Simulation summary

Compound & Symmetry & Case & Theory & Remark & Ionisation energy [eV] \\
\hline
Cs4RuO4 & - & (010) slab, thickness: approx. 13 Å, indexing: ordered cell & AM05 & - & 2.37 \\
In2Se5(100) slab & I4/m & 10.9 Å slab & MS0 & - & 6.19 \\
LaTaO4(101) slab & I41/a & 14.6 Å slab & rMS-RPBEl & - & 5.07 \\
ordered InP0.2As0.8(100) slab & Imm2 & 8.6 Å slab & DFT (PBEsol) & - & 4.97 \\
Sc2CrF8 & C2/m & (110) surface, 15.3 Å film & DFT (PBEsol) & - & 5.25 \\
YHBrI & P-3m1 & nanosheet, 3-layer slab & r2SCAN+D3(BJ) & doubtful & 6.28 \\
RbNaZnS2(100) slab & C2/c & 10.1 Å slab & HSE06 hybrid DFT & - & 5.50 \\
CdSn7O8 & Pmm2 & nanosheet, 1 monolayer & HSE06 hybrid DFT & doubtful & 5.91 \\
MoSeTe & Pnnm & nanosheet, 3-layer slab & r2SCAN meta-GGA & - & 5.05 \\
Cd3Hg2SeTe4 & Imm2 & (100) surface, 6.8 Å film & PBEsol+D3(BJ) & - & 5.11 \\
Mo2S2SeTe & C2/m & sheet, 2 layers & rVV10 & - & 5.60 \\
Hf2ZrSnS8 & C2/m & nanosheet, 2-layer slab & r2SCAN+D3(BJ)-ATM+SOC & - & 6.80 \\
RbLiCl2 & P4/nmm & (100) surface, 7.1 Å film & DFT (PBEsol) & - & 6.29 \\
CsPbBiCl6(11-20) slab & P312 & 3.7 Å slab & DFT (PBEsol) & - & 6.72 \\
RbScO2(110) slab & I-42d & 8.4 Å slab & HSE06 hybrid DFT & - & 5.13 \\
KPrS2(11-20) slab & R-3m & 4.1 Å slab & r2SCAN meta-GGA & - & 4.23 \\
NaPdO6I & P312 & (11-20) surface, 7.7 Å film & DFT (PBEsol) & - & 6.48 \\
ordered In0.25Ga0.75P0.75Sb0.25(11-20) slab & P3m1 & 8.1 Å slab & HSE06 hybrid DFT & - & 5.38 \\
In4AlN2As3(11-20) slab & R3m & 5.9 Å slab & DFT (PBEsol) & - & 4.97 \\
Sr2Cu2HfSe5(010) slab & C2/m & 4.0 Å slab & HISS+SOC & - & 6.04 \\
BeZn2Se2Te(11-20) slab & P3m1 & 9.9 Å slab & DFT-LDA & - & 5.77 \\
PbO2(100) slab & Pnma & 8.1 Å slab & r2SCAN meta-GGA & - & 7.17 \\
InAl2B2As5(010) slab & Cm & 5.6 Å slab & HISS & - & 5.73 \\
Rb4KF5 & I4/m & (110) surface, 12.4 Å film & DFT (PBEsol) & - & 5.53 \\